At the r2SCAN+rVV10 level, the reaction O-H* + Ni(dmap)2 → O-Ni(dmap)* + Hdmap (first ligand exchange; dmap = 1-dimethylamino-2-propoxo) on SiO2(101) surface (α-cristobalite) bearing 4.9 OH/nm² as single silanols (A = 1.63 nm² per surface cell) (remark: this method missed its lab check on barriers; a lower path may exist; a spin crossing wasn't calculated) shows an activation barrier (from the adsorbed state) of 0.34 eV, a transition-state energy (relative to the separated reactants) of -1.46 eV, a reverse barrier (from the adsorbed products) of 0.21 eV and an overall barrier (largest rise from any state to a later one, desorption included) of 1.70 eV.